Computed values

DFT (PBEsol) run on LaRhGe (I41md), (110) surface, 7.6 Å film finished: average DOS within approximately ±0.2 eV of the Fermi level = 0.636 states/eV per atom
vdW-DF2 run on Au1 In2 Pd5 (I4/mmm, no. 139), neutral In on the Pd site (next to 4 In and 8 Pd), 32-atom cell, from the pure elements (remark: doubtful: it includes the strain energy of another functional's geometry) finished: ΔEf = 0.39 eV
TASK run on ordered Rb2S0.5Se0.5 (R-3m, no. 166) (remark: doubtful) finished: hole effective mass (harmonic mean over directions) = 3.777 mₑ
N12 run on Al1 In1 La2 O2 (P4mm, no. 99) finished: average DOS within approximately ±0.4 eV of the Fermi level = 0.460 states/eV per atom, ΔH_mix relative to LaInO (P4/nmm) and LaAlO (P4/nmm) = 9.487 meV atom⁻¹
HSE06 hybrid DFT run on InGa3PSb3 (P1) finished: average DOS within approximately ±0.2 eV of the Fermi level = 0.008 states/eV per atom
r2SCAN meta-GGA run on Mg5 Ni1 Pt6 (Immm, no. 71), neutral Ni on the Mg site (site 1 of 3), 36-atom cell (remark: doubtful: the cells may be in different spin or electronic states, so their differences needn't come from the stated change) finished: average DOS within approximately ±0.4 eV of the Fermi level = 0.440 states/eV per atom
r2SCAN meta-GGA run on B2 Mo3 (P4/mbm, no. 127), Gd-on-Mo substitution (12-fold site), 1 in 18 finished: ΔE_sub = 2.91 eV
r2SCAN-L run on B6 Y1 (Pm-3m, no. 221) finished: average DOS within approximately ±0.4 eV of the Fermi level = 0.124 states/eV per atom
r2SCAN meta-GGA run on YInSe2 (R3m), neutral In-on-Se antisite (3-fold site), 28-atom cell, from the pure elements (remark: doubtful: a label or description may not fit the structure that was computed) finished: ΔEf = 3.88 eV
r2SCAN meta-GGA run on ordered K0.5Li0.5Br(0 1 0) (Cmcm, no. 63), 21.7 Å film finished: conduction band minimum below the vacuum level = 2.08 eV
DFT (PBEsol) run on cotunnite HfO2, Sn-on-Hf substitution, 1 in 8 finished: calculated largest spacing between adjacent energy levels near the Fermi level = 2.724 eV, calculated gap between the highest occupied and lowest unoccupied levels = 2.724 eV [observed: undoped HfO2 (phase not stated): band gap 5.68 eV]
r2SCAN meta-GGA run on Ba1 La1 O1 (P4/nmm, no. 129), S-on-O substitution, 1 in 8 finished: ΔE_sub = 3.67 eV
DFT (PBEsol) run on FeNb2O6 (C2/m) (remark: without LO-TO splitting) finished: maximum zone-center phonon frequency (no LO-TO splitting) = 815 cm^-1
HSE06 hybrid DFT run on In1 La3 Mg2(1 1 0) (P4/mmm, no. 123), 13.8 Å film finished: calculated band gap = 0.00 eV
r2SCAN meta-GGA run on Ti2VNb2Cr2 (C2/m) finished: mean atomic volume = 15.0 Å³/atom
MGGAC run on Sc3Zr, (0001) film, about 8 Å thick finished: average DOS within approximately ±0.2 eV of the Fermi level = 1.508 states/eV per atom
DFT-LDA run on MnAl, (100) film, about 8 Å thick (on the ordered crystal's own axes), with In for the outermost Al finished: calculated band gap = 0.00 eV
r2SCAN meta-GGA run on Mg6 S1 Se5 (C2/m, no. 12), P-on-S substitution, 1 in 4 finished: cell length a = 6.682 angstrom, lattice parameter b = 11.49 angstrom, c-axis length = 6.651 angstrom, average distance from the dopant site to its 6 nearest neighbors = 2.639 angstrom, relative change in volume per atom = 0.364 %
MS0 run on trirutile-type MgBi2O6, Pb-on-Bi substitution, 6.25% Pb (remark: doubtful: the moment doesn't fit the electron count, so bands are partly filled on this k-mesh) finished: M_tot per cell = 0.747 μB, maximum local spin moment = 0.075 μB
r2SCAN+D3(BJ)-ATM run on Ag4 Cu1 In1 (Cm, no. 8), neutral vacant In site (12-fold site), 36-atom cell, from the pure elements finished: ΔEf = 0.60 eV
r2SCAN meta-GGA run on Ag2TiF6 (P-31m) finished: calculated largest spacing between adjacent energy levels near the Fermi level = 2.849 eV, calculated gap between the highest occupied and lowest unoccupied levels = 2.849 eV
r2SCAN meta-GGA run on Ta2 Ti2 Zn1(1 0 0) (Fmmm, no. 69), 6.9 Å film finished: E_vac − EF = 3.95 eV
vdW-DF3-opt1 run on P1 Se3 Sr1(1 1 0) (P21/c, no. 14), 9.2 Å film finished: ionization energy = 4.88 eV
PET-MAD-S 1.6 (machine-learned potential) run on F2 H1 Li1 (R-3m, no. 166) finished: E_f = -2.46 eV per atom [observed: formation enthalpy -945.3 kJ/mol, or -2.449 eV/atom (298 K)]